We ran DFT-r2SCAN on cubic HgCr2S4 (mercury chromium sulfide) (Fd-3m, No. 227) and found that its phonon contribution to the Helmholtz free energy (T = 50 K) is 43 meV atom⁻¹, its phonon contribution to the Helmholtz free energy (T = 100 K) is 40 meV atom⁻¹, its phonon contribution to the Helmholtz free energy (T = 200 K) is 25 meV atom⁻¹, its phonon contribution to the Helmholtz free energy (T = 298 K) is 1 meV atom⁻¹, its phonon contribution to the Helmholtz free energy (T = 600 K) is -113 meV atom⁻¹ and its phonon contribution to the Helmholtz free energy (T = 1000 K) is -323 meV atom⁻¹. When krieselite (Al2GeO4F2) is calculated with DFT-r2SCAN, the phonon contribution to the Helmholtz free energy (T = 50 K) is 84 meV atom⁻¹, the phonon contribution to the Helmholtz free energy (T = 100 K) is 84 meV atom⁻¹, the phonon contribution to the Helmholtz free energy (T = 200 K) is 79 meV atom⁻¹, the phonon contribution to the Helmholtz free energy (T = 298 K) is 68 meV atom⁻¹, the phonon contribution to the Helmholtz free energy (T = 600 K) is 2 meV atom⁻¹ and the phonon contribution to the Helmholtz free energy (T = 1000 K) is -138 meV atom⁻¹. We ran r²SCAN+U on monoclinic Bi2NiMnO6 (bismuth nickel manganese oxide) (C2/c, No. 15) and found that its phonon contribution to the Helmholtz free energy (T = 50 K) is 58 meV atom⁻¹, its phonon contribution to the Helmholtz free energy (T = 100 K) is 56 meV atom⁻¹, its phonon contribution to the Helmholtz free energy (T = 200 K) is 45 meV atom⁻¹, its phonon contribution to the Helmholtz free energy (T = 298 K) is 25 meV atom⁻¹, its phonon contribution to the Helmholtz free energy (T = 600 K) is -71 meV atom⁻¹ and its phonon contribution to the Helmholtz free energy (T = 1000 K) is -256 meV atom⁻¹. When trigonal SrTiIrO6 (P312, No. 149) is calculated with DFT-r2SCAN, the phonon contribution to the Helmholtz free energy (T = 50 K) is 65 meV atom⁻¹, the phonon contribution to the Helmholtz free energy (T = 100 K) is 63 meV atom⁻¹, the phonon contribution to the Helmholtz free energy (T = 200 K) is 53 meV atom⁻¹, the phonon contribution to the Helmholtz free energy (T = 298 K) is 34 meV atom⁻¹, the phonon contribution to the Helmholtz free energy (T = 600 K) is -57 meV atom⁻¹ and the phonon contribution to the Helmholtz free energy (T = 1000 K) is -233 meV atom⁻¹. When orthorhombic La3BO3N2 (Pnma, No. 62) is calculated with DFT-r2SCAN, the phonon contribution to the Helmholtz free energy (T = 50 K) is 67 meV atom⁻¹, the phonon contribution to the Helmholtz free energy (T = 100 K) is 65 meV atom⁻¹, the phonon contribution to the Helmholtz free energy (T = 200 K) is 54 meV atom⁻¹, the phonon contribution to the Helmholtz free energy (T = 298 K) is 35 meV atom⁻¹, the phonon contribution to the Helmholtz free energy (T = 600 K) is -60 meV atom⁻¹ and the phonon contribution to the Helmholtz free energy (T = 1000 K) is -240 meV atom⁻¹. When anticotunnite lithium oxide is calculated with DFT-r2SCAN, the phonon contribution to the Helmholtz free energy (T = 50 K) is 78 meV atom⁻¹, the phonon contribution to the Helmholtz free energy (T = 100 K) is 78 meV atom⁻¹, the phonon contribution to the Helmholtz free energy (T = 200 K) is 73 meV atom⁻¹, the phonon contribution to the Helmholtz free energy (T = 298 K) is 62 meV atom⁻¹, the phonon contribution to the Helmholtz free energy (T = 600 K) is -5 meV atom⁻¹ and the phonon contribution to the Helmholtz free energy (T = 1000 K) is -148 meV atom⁻¹. When Bi2NiZrO6 (P21/c) is calculated with r²SCAN+U, the phonon contribution to the Helmholtz free energy (T = 50 K) is 51 meV atom⁻¹, the phonon contribution to the Helmholtz free energy (T = 100 K) is 48 meV atom⁻¹, the phonon contribution to the Helmholtz free energy (T = 200 K) is 35 meV atom⁻¹, the phonon contribution to the Helmholtz free energy (T = 298 K) is 13 meV atom⁻¹, the phonon contribution to the Helmholtz free energy (T = 600 K) is -94 meV atom⁻¹ and the phonon contribution to the Helmholtz free energy (T = 1000 K) is -292 meV atom⁻¹. When orthorhombic CaCTeO5 (Pbca, No. 61) is calculated with DFT-r2SCAN, the phonon contribution to the Helmholtz free energy (T = 50 K) is 87 meV atom⁻¹, the phonon contribution to the Helmholtz free energy (T = 100 K) is 85 meV atom⁻¹, the phonon contribution to the Helmholtz free energy (T = 200 K) is 76 meV atom⁻¹, the phonon contribution to the Helmholtz free energy (T = 298 K) is 59 meV atom⁻¹, the phonon contribution to the Helmholtz free energy (T = 600 K) is -24 meV atom⁻¹ and the phonon contribution to the Helmholtz free energy (T = 1000 K) is -186 meV atom⁻¹. We ran DFT-r2SCAN on orthorhombic BaErCuS3 (Cmcm, No. 63) and found that its phonon contribution to the Helmholtz free energy (T = 50 K) is 31 meV atom⁻¹, its phonon contribution to the Helmholtz free energy (T = 100 K) is 26 meV atom⁻¹, its phonon contribution to the Helmholtz free energy (T = 200 K) is 6 meV atom⁻¹, its phonon contribution to the Helmholtz free energy (T = 298 K) is -24 meV atom⁻¹, its phonon contribution to the Helmholtz free energy (T = 600 K) is -161 meV atom⁻¹ and its phonon contribution to the Helmholtz free energy (T = 1000 K) is -402 meV atom⁻¹. We ran DFT-r2SCAN on tetragonal SrRhGe3 (I4mm, No. 107) and found that its phonon contribution to the Helmholtz free energy (T = 50 K) is 26 meV atom⁻¹, its phonon contribution to the Helmholtz free energy (T = 100 K) is 21 meV atom⁻¹, its phonon contribution to the Helmholtz free energy (T = 200 K) is 0.0 meV atom⁻¹, its phonon contribution to the Helmholtz free energy (T = 298 K) is -33 meV atom⁻¹, its phonon contribution to the Helmholtz free energy (T = 600 K) is -178 meV atom⁻¹ and its phonon contribution to the Helmholtz free energy (T = 1000 K) is -429 meV atom⁻¹. When tetragonal Ba2HfTiN4 (P4mm, No. 99) is calculated with DFT-r2SCAN, the phonon contribution to the Helmholtz free energy (T = 50 K) is 56 meV atom⁻¹, the phonon contribution to the Helmholtz free energy (T = 100 K) is 53 meV atom⁻¹, the phonon contribution to the Helmholtz free energy (T = 200 K) is 40 meV atom⁻¹, the phonon contribution to the Helmholtz free energy (T = 298 K) is 18 meV atom⁻¹, the phonon contribution to the Helmholtz free energy (T = 600 K) is -86 meV atom⁻¹ and the phonon contribution to the Helmholtz free energy (T = 1000 K) is -281 meV atom⁻¹. When orthorhombic Ga4CO4 (Cmc21, No. 36) is calculated with DFT-r2SCAN, the phonon contribution to the Helmholtz free energy (T = 50 K) is 73 meV atom⁻¹, the phonon contribution to the Helmholtz free energy (T = 100 K) is 71 meV atom⁻¹, the phonon contribution to the Helmholtz free energy (T = 200 K) is 63 meV atom⁻¹, the phonon contribution to the Helmholtz free energy (T = 298 K) is 47 meV atom⁻¹, the phonon contribution to the Helmholtz free energy (T = 600 K) is -35 meV atom⁻¹ and the phonon contribution to the Helmholtz free energy (T = 1000 K) is -199 meV atom⁻¹. When monoclinic YScO2Se (P21/m, No. 11) is calculated with DFT-r2SCAN, the phonon contribution to the Helmholtz free energy (T = 50 K) is 54 meV atom⁻¹, the phonon contribution to the Helmholtz free energy (T = 100 K) is 52 meV atom⁻¹, the phonon contribution to the Helmholtz free energy (T = 200 K) is 40 meV atom⁻¹, the phonon contribution to the Helmholtz free energy (T = 298 K) is 20 meV atom⁻¹, the phonon contribution to the Helmholtz free energy (T = 600 K) is -81 meV atom⁻¹ and the phonon contribution to the Helmholtz free energy (T = 1000 K) is -272 meV atom⁻¹. We ran r²SCAN+rVV10 on C8H16Ba2O14 (P-1) and found that its phonon contribution to the Helmholtz free energy (T = 50 K) is 189 meV atom⁻¹, its phonon contribution to the Helmholtz free energy (T = 100 K) is 187 meV atom⁻¹, its phonon contribution to the Helmholtz free energy (T = 200 K) is 180 meV atom⁻¹, its phonon contribution to the Helmholtz free energy (T = 298 K) is 169 meV atom⁻¹, its phonon contribution to the Helmholtz free energy (T = 600 K) is 110 meV atom⁻¹ and its phonon contribution to the Helmholtz free energy (T = 1000 K) is -9 meV atom⁻¹. When trigonal CoGeTeO6 (P-31c, No. 163) is calculated with r²SCAN+U, the phonon contribution to the Helmholtz free energy (T = 50 K) is 77 meV atom⁻¹, the phonon contribution to the Helmholtz free energy (T = 100 K) is 76 meV atom⁻¹, the phonon contribution to the Helmholtz free energy (T = 200 K) is 69 meV atom⁻¹, the phonon contribution to the Helmholtz free energy (T = 298 K) is 56 meV atom⁻¹, the phonon contribution to the Helmholtz free energy (T = 600 K) is -18 meV atom⁻¹ and the phonon contribution to the Helmholtz free energy (T = 1000 K) is -171 meV atom⁻¹. We ran DFT-r2SCAN on EuZnSbF (P4/nmm) and found that its phonon contribution to the Helmholtz free energy (T = 50 K) is 24 meV atom⁻¹, its phonon contribution to the Helmholtz free energy (T = 100 K) is 18 meV atom⁻¹, its phonon contribution to the Helmholtz free energy (T = 200 K) is -6 meV atom⁻¹, its phonon contribution to the Helmholtz free energy (T = 298 K) is -42 meV atom⁻¹, its phonon contribution to the Helmholtz free energy (T = 600 K) is -196 meV atom⁻¹ and its phonon contribution to the Helmholtz free energy (T = 1000 K) is -460 meV atom⁻¹. We ran DFT-r2SCAN on tetragonal YRu2P2 (I4/mmm, No. 139) and found that its phonon contribution to the Helmholtz free energy (T = 50 K) is 43 meV atom⁻¹, its phonon contribution to the Helmholtz free energy (T = 100 K) is 41 meV atom⁻¹, its phonon contribution to the Helmholtz free energy (T = 200 K) is 28 meV atom⁻¹, its phonon contribution to the Helmholtz free energy (T = 298 K) is 5 meV atom⁻¹, its phonon contribution to the Helmholtz free energy (T = 600 K) is -105 meV atom⁻¹ and its phonon contribution to the Helmholtz free energy (T = 1000 K) is -309 meV atom⁻¹. We ran DFT-r2SCAN on monoclinic BaTi2O5 (barium dititanate) (C2, No. 5) and found that its phonon contribution to the Helmholtz free energy (T = 50 K) is 66 meV atom⁻¹, its phonon contribution to the Helmholtz free energy (T = 100 K) is 64 meV atom⁻¹, its phonon contribution to the Helmholtz free energy (T = 200 K) is 55 meV atom⁻¹, its phonon contribution to the Helmholtz free energy (T = 298 K) is 38 meV atom⁻¹, its phonon contribution to the Helmholtz free energy (T = 600 K) is -50 meV atom⁻¹ and its phonon contribution to the Helmholtz free energy (T = 1000 K) is -222 meV atom⁻¹. When C2H4LiNaO5 (P-1) is calculated with r²SCAN+rVV10, the phonon contribution to the Helmholtz free energy (T = 50 K) is 160 meV atom⁻¹, the phonon contribution to the Helmholtz free energy (T = 100 K) is 158 meV atom⁻¹, the phonon contribution to the Helmholtz free energy (T = 200 K) is 149 meV atom⁻¹, the phonon contribution to the Helmholtz free energy (T = 298 K) is 135 meV atom⁻¹, the phonon contribution to the Helmholtz free energy (T = 600 K) is 64 meV atom⁻¹ and the phonon contribution to the Helmholtz free energy (T = 1000 K) is -72 meV atom⁻¹. We ran DFT-r2SCAN on monoclinic BaMg2Ga2N4 (Cm, No. 8) and found that its phonon contribution to the Helmholtz free energy (T = 50 K) is 65 meV atom⁻¹, its phonon contribution to the Helmholtz free energy (T = 100 K) is 63 meV atom⁻¹, its phonon contribution to the Helmholtz free energy (T = 200 K) is 54 meV atom⁻¹, its phonon contribution to the Helmholtz free energy (T = 298 K) is 38 meV atom⁻¹, its phonon contribution to the Helmholtz free energy (T = 600 K) is -49 meV atom⁻¹ and its phonon contribution to the Helmholtz free energy (T = 1000 K) is -220 meV atom⁻¹. We ran r²SCAN+rVV10 on Sr3CaS4 (P4/mmm) and found that its phonon contribution to the Helmholtz free energy (T = 50 K) is 31 meV atom⁻¹, its phonon contribution to the Helmholtz free energy (T = 100 K) is 28 meV atom⁻¹, its phonon contribution to the Helmholtz free energy (T = 200 K) is 11 meV atom⁻¹, its phonon contribution to the Helmholtz free energy (T = 298 K) is -18 meV atom⁻¹, its phonon contribution to the Helmholtz free energy (T = 600 K) is -148 meV atom⁻¹ and its phonon contribution to the Helmholtz free energy (T = 1000 K) is -381 meV atom⁻¹. We ran DFT-r2SCAN on cubic Hg3OCl4 (P213, No. 198) and found that its phonon contribution to the Helmholtz free energy (T = 50 K) is 27 meV atom⁻¹, its phonon contribution to the Helmholtz free energy (T = 100 K) is 19 meV atom⁻¹, its phonon contribution to the Helmholtz free energy (T = 200 K) is -10 meV atom⁻¹, its phonon contribution to the Helmholtz free energy (T = 298 K) is -49 meV atom⁻¹, its phonon contribution to the Helmholtz free energy (T = 600 K) is -213 meV atom⁻¹ and its phonon contribution to the Helmholtz free energy (T = 1000 K) is -489 meV atom⁻¹. We ran r²SCAN+U on SrLaCoO4 (I4mm) and found that its phonon contribution to the Helmholtz free energy (T = 50 K) is 58 meV atom⁻¹, its phonon contribution to the Helmholtz free energy (T = 100 K) is 56 meV atom⁻¹, its phonon contribution to the Helmholtz free energy (T = 200 K) is 47 meV atom⁻¹, its phonon contribution to the Helmholtz free energy (T = 298 K) is 29 meV atom⁻¹, its phonon contribution to the Helmholtz free energy (T = 600 K) is -64 meV atom⁻¹ and its phonon contribution to the Helmholtz free energy (T = 1000 K) is -244 meV atom⁻¹. We ran DFT-r2SCAN on monoclinic Sr3P14 (P21/c, No. 14) and found that its phonon contribution to the Helmholtz free energy (T = 50 K) is 45 meV atom⁻¹, its phonon contribution to the Helmholtz free energy (T = 100 K) is 41 meV atom⁻¹, its phonon contribution to the Helmholtz free energy (T = 200 K) is 25 meV atom⁻¹, its phonon contribution to the Helmholtz free energy (T = 298 K) is -1 meV atom⁻¹, its phonon contribution to the Helmholtz free energy (T = 600 K) is -119 meV atom⁻¹ and its phonon contribution to the Helmholtz free energy (T = 1000 K) is -334 meV atom⁻¹.